Simulation summary

## α-quartz SiO2 (P3221), Sb on Si's site, net spin 0 μB at charge +1 and 1 μB at charge 0
HISS results
remark: this method missed its lab check
(+/0) defect level above the top of the valence band: 4.50 eV
(+/0) defect level below the bottom of the conduction band: 4.47 eV

## the gas-phase ligand exchange Mo(CH2CHCH2)Cp(CO)2 + Zn(C2H5)2 → Mo(C2H5)Cp(CO)2 + Zn(CH2CHCH2)(C2H5)
ωB97X-D3(BJ) results
singlet TS entropy with respect to the isolated reactants (step 1 of 2, 298 K, 1 bar): -191.2 J/(mol K)
ZPE correction to the TS enthalpy relative to the isolated reactants (singlet surface, step 1 of 2): -0.9 kJ mol⁻¹

## rock salt MgO, N at the O position (NO), charge +2, spin 1/2, about C2v symmetry, nucleus: Mg with 6 O at 2.04 to 2.29 Å, 3.06 Å from the atom with the most spin, mean of 2 alike
HSE06 results
remark: this charge is never the stable one
²⁵Mg nuclear quadrupole coupling constant: 6.10 MHz
asymmetry parameter η: 0.17
spin density integrated over the atom's Voronoi cell: 0.005 electrons
s-projected spin magnetization within the atom's PAW sphere: 0.001 electrons
Np↑ − Np↓ in the atom's PAW sphere: 0.001 electrons

## amorphous InGaZnO4 of low density (5.53 g/cm³), O atom (bonded to 1 In, 1 Ga and 2 Zn; 2.47 Å from the defect) at an O vacancy holding two H (charge 0; as two H on metals; the missing O was bonded to 4 In; nearest metals In at 2.1 Å, In at 2.3 Å, In at 2.3 Å, In at 2.5 Å and Zn at 3.5 Å)
r2SCAN results
remark: such values missed their lab check; a learned potential made the glass; the structure isn't a minimum in HSE06
NQCC C_Q for ¹⁷O: 3.31 MHz
electric field gradient asymmetry parameter: 0.64

## Ru (P63/mmc), free-standing 1.17 nm thick (10-10) film, 10 atomic layers, both faces Ru-terminated and cut 0.78 Å above the next layer, with 8.7 O atoms/nm² adsorbed in an ordered layer on the top face, 300 K, current along [0001]
RPBE on rescaled r²SCAN geometries results
remark: not checked against measurements; functionals differ widely on its moments
ballistic conductance per unit width: 12.3 G₀/nm
conductance per unit cross-section in the ballistic limit: 0.808 ×10¹⁵ S/m²
(G_bal/A)/(G_bal/A)_bulk: 0.490
bulk-normalized conductivity (CRTA, same τ as bulk): 0.245
ratio of majority-spin to total ballistic conductance: 52 %
fraction of the adsorbate-free film's ballistic conductance along the same lattice direction: 0.739

## gas-phase ion-pair formation e⁻ + SiCl2(OiPr) → SiCl(OiPr)⁺ + Cl⁻ + e⁻
B2GP-PLYP-D3(BJ)//ωB97X-D3(BJ) results
remark: not checked against measurements
thermochemical onset at 0 K: 7.96 eV

## Hf(NEtMe)4 adsorbed on bare cubic TaN(100), distorted, coverage 0.65 per nm², intact
r²SCAN+rVV10 results
remark: the thin slab distorts; the surface is metastable, as it has a lower form
d_min(N_ads-Ta_surf): 2.32 angstrom
d_min(Hf_ads-N_surf): 2.08 angstrom
largest adsorption-induced change in Hf-N bond length: 0.248 angstrom
largest adsorption-induced change in C-N bond length: 0.038 angstrom
largest adsorption-induced change in C-H bond length: -0.016 angstrom

## otherwise H-covered 4H-SiC(0001), reaction SiCl3CH3(g) → SiCl2CH3* + Cl* (dissociative adsorption) at two neighbouring top atoms (bare Si and bare Si), 0.98 nm² cell
r²SCAN+rVV10 results
remark: this method missed its lab check on barriers; a spin crossing wasn't calculated; its electronic state is in doubt
relative energy of the transition state (zero = separated reactants): -0.10 eV

## HfSiO4 (I41/amd), H-Si pair (H(i)–Si(Hf)), charge -1, C1 symmetry, local vibrational mode: the 2nd highest of 4, a bend or wag of H across its bond to Si, in a phonon gap
r2SCAN results
mode kinetic energy fraction on the defect H: 0.56
fractional contribution to the kinetic energy of the mode from one oxygen atom located 1.67 Å from the defect silicon: 0.10
fractional contribution to the kinetic energy of the mode from one oxygen atom located 1.66 Å from the defect silicon: 0.03
mode kinetic energy fraction on the defect Si: 0.02
inclination to the c axis of the motion of the hydrogen atom in the defect: 68 °

## gas-phase reaction PPhCl2 → PCl2 + Ph
PBE0-D3(BJ) results
remark: not checked against measurements
reaction enthalpy for bond cleavage at 298 K: 323.6 kJ mol⁻¹
reaction entropy at a temperature of 298 K and a pressure of 1 bar: 183 J/(mol K)

## pseudomorphic Ta on bare TiN(111), ending in Ti, 1 monolayer
r²SCAN+rVV10 results
remark: the slab's magnetism may be an artefact
workfunction: 5.00 eV
d_min between first-ML atoms and substrate Ti: 2.79 angstrom
first-layer Bader charge per atom: -0.46 e
magnitude of the Hirshfeld spin population N↑ − N↓ per atom in the top layer: 0.28 μB
top-layer εd relative to EF: 1.19 eV

## freestanding HfO2 membrane with (-111) faces and 6 cation layers, derived from the monoclinic P21/c polymorph, bare, doped with 1 Ta for Hf and 1 N for O per 44 Å² cell, dopants in the outermost cation layer
r²SCAN+rVV10 results
remark: not checked against measurements
mean effective coordination number (ECoN) of Ta: 5.6
mean Ta–ligand bond length: 2.014 angstrom
mean QTAIM charge of Ta: 2.80 e
mean number of cations bound to N: 4
mean N–ligand bond length: 2.130 angstrom
mean QTAIM charge of N: -1.59 e

## ZrO2:Sc (Pca2₁, 6.25% cation-site substitution, 1.56% of O sites vacant for charge balance), (111) film at -1% biaxial strain, one quasi-random Zr30Sc2O63 cell, uniform polarization reversal with the polar and spacer layers swapping roles
r²SCAN+rVV10 results
remark: this method missed its lab check; real films switch at far lower fields
ideal coercive field from the steepest point of the switching energy profile, forward: 8.3 MV/cm
intrinsic switching field from the maximum slope of the energy path, backward: 7.3 MV/cm

## Ga-Zn-O in the amorphous phase (Ga:Zn at. ratio 1:2), O atom (bonded to 1 Ga and 2 Zn; 3.70 Å from the defect) at an O vacancy holding one H (charge -1; as H on metal; the missing O was bonded to 2 Ga and 1 Zn; nearest metals Zn at 1.6 Å, Ga at 1.8 Å, Zn at 3.0 Å, Ga at 3.2 Å and Zn at 3.3 Å)
r2SCAN results
remark: not checked against measurements; a learned potential made the glass; metals trap two of the electrons, and in HSE06 such forms are almost never as stable as charge +1; without the cell's charged background, about 0.2 eV higher per unit of positive charge; with the core hole its sign may differ
initial-state O 1s core-level binding energy shift relative to the O average in the defect-free film: -0.03 eV
O 1s binding energy shift in the initial-state approximation, relative to the same atom without the defect: -0.03 eV

## amorphous HfO2 with 6.7 OH/nm², reaction [C4H4N]* + HfCl4 → Cl* + [C4H4N]HfCl3 at a full inhibitor layer of pyrrole (bound by pyrrole + OH* → C4H4N* + H2O; 3.3 per nm²), less one molecule per cell,, 1.19 nm² cell, gas at 10 Pa
transition-state theory on ωB97M-V//r²SCAN+rVV10 results
remark: not checked against measurements; from a constrained structure, not a true saddle; one patch of a glass that a learned potential made; the products lie above the transition state; with estimated vibrations
Arrhenius activation energy for reaction from the adsorbed state (250 °C): 1.37 eV
common logarithm of the forward reaction rate coefficient (per second, from the adsorbed state) at 250 °C: -0.1
base-10 logarithm of the reactive sticking coefficient, 250 °C: 0.0

## F-terminated Si0.5Ge0.5(100)-(2×1) surface with one F per dimer atom, etch step (*Si)SiF3 + HF(g) → *SiH + SiF4(g) (HF breaking the last Si-Si back bond; once the site has reacted with 2 F2), at a site where one Si atom starts bonded to F at 1.56, F at 1.59, F at 1.60, Si at 2.34 Å, 1.22 nm² cell
ωB97M-V//r²SCAN+rVV10 results
remark: not checked against measurements; one random arrangement of the alloy
ΔE_ads before reaction (negative if bound): -0.53 eV
reaction energy ΔE = E(separated products) − E(separated reactants): -1.32 eV

## reaction Al(Cp)* → Al* + (Cp)* on Al-terminated θ-CuAl2(001) precovered with 10.9 Al per nm², 1.46 nm² cell
rev-vdW-DF2 results
remark: this method missed its lab check on clean surfaces' barriers; it binds differently on the clean surface; the clean surface's value is doubtful
ΔEa,app (covered − clean), with gas-phase reference states: -0.43 eV

## bare Mo(110) slab, reaction ZnEt2 → C4H9Zn* + H* (by C-H scission; ZnEt2 = diethylzinc) at a full inhibitor layer of aniline (bound by aniline → C6H6N* + ½ H2; 2.6 per nm²), 1.54 nm² cell, gas at 10 Pa
transition-state theory on r²SCAN+rVV10 results
remark: not checked against measurements; the inhibitors move aside, over an unknown barrier; with estimated vibrations
log10 of the pre-exponential factor for the reaction from the adsorbed state in s⁻¹ at 250 °C: 13.2
common logarithm of the forward reaction rate coefficient (per second, from the adsorbed state) at 250 °C: -3.2

## Al (Fm-3m), Ti-S pair (Ti on Al's site and S off-centre on a vacant Al site), 108-site supercell, 2.47 Å apart, on lattice sites 2.82 Å apart, sharing 2 host neighbours, S beside 3 Al
PBEsol on rescaled r²SCAN geometries results
remark: the same calculation in r2SCAN missed its lab check on indium's pairs in Cu and Ag; takes r2SCAN's k-mesh correction, which is too large for this functional; may include binding to the vacancy beside S; the interaction reaches far, so further shells and periodic images may matter
binding energy of the complex (positive if association is favoured): 0.226 eV

## amorphous In-Ga-Zn oxide (In:Ga:Zn = 3:1:1), In atom (bonded to 6 O at 2.08 to 2.31 Å), defect-free, quenched sample 4
r²SCAN with semicore states results
remark: such values missed their lab check, which had only other elements; a learned potential made the glass
indium-115 quadrupolar coupling C_Q: 222 MHz

## Ga⁻ formation from gaseous Ga(NH3) by electron attachment with loss of neutral NH3
CCSD(T)//ωB97X-D3(BJ) results
remark: not checked against measurements; an atom's spin-orbit lowering may be too small
thermochemical onset at 0 K: 0.06 eV

## Cu2O(100) with 5.6 bridging OH per nm² (a model of copper's native oxide), tetrakis(dimethylamido)hafnium adsorbed on a full inhibitor layer of ethanol (bound by EtOH + OH* → C2H5O* + H2O; 5.6 per nm²), 1.43 nm² cell
r²SCAN+rVV10 results
remark: not checked against measurements
non-dissociative adsorption energy (negative if bound): -0.59 eV

## bare Cu(111) slab, bis(ethylcyclopentadienyl)ruthenium adsorbed on a full inhibitor layer of CF3COOH (bound by CF3COOH → C2O2F3* + ½ H2; 6.1 per nm²), less one molecule per cell,, 1.48 nm² cell
transition-state theory on optB88-vdW//r²SCAN+rVV10 results
remark: not checked against measurements; the adsorbed precursor is ionized, so this holds only at about one per cell; with estimated vibrations
molecular desorption activation energy from the local Arrhenius slope at 250 °C: 1.28 eV
150 °C rate constant for desorption as the intact molecule, as log10(k/s⁻¹): 2.9
250 °C rate constant for desorption as the intact molecule, as log10(k/s⁻¹): 5.9
350 °C rate constant for desorption as the intact molecule, as log10(k/s⁻¹): 7.9

## reaction [Zr(C2O4)(OH)2(H2O)3] + C2H2O4 ⇌ [Zr(C2O4)2(H2O)4] + H2O in aqueous solution, ligand, in any protonation state: oxalate
ωB97M-V/SMD//B3LYP-D4 with 12 explicit outer waters results
remark: not checked against measurements, and ωB97M-V/SMD's mean absolute error on binding constants is 1.8 log units
decadic logarithm of Keq at 25 °C: 10.1
ΔG°_rxn(25 °C): -57.4 kJ mol⁻¹